Simulation summary

With HSE06, we obtain for O interstitial near the amorphous ZrO$_2$/amorphous Al$_2$O$_3$ interface (2.6 Å from interface 2 in a-Al$_2$O$_3$, coordinated by 2 Al and 1 O in the +2 charge state and by 3 Al in the -2 charge state) (remark: one site in one model; a metastable level; the defect moves or rebonds away from this site; not converged with the cell's size; its depth differs with its charge; this method missed its lab check; includes rebonding) an E − E$_V$ of amorphous ZrO$_2$ for the vertical -1 → -2 transition of 4.11 eV, a relaxation energy after the vertical transition from charge -1 to -2 of 2.35 eV and an offset ΔQ of the potential energy minima in the configuration coordinate diagram, -1/-2 of 9.2 amu^½ Å.